Calculated properties

## ZnScGaO4 in Imma
GGA-PBEsol results
remark: doubtful: it includes the strain energy of another functional's geometry
ΔE_mix vs. Fd-3m ZnGa2O4 and Fd-3m ZnSc2O4: 33.88 meV per atom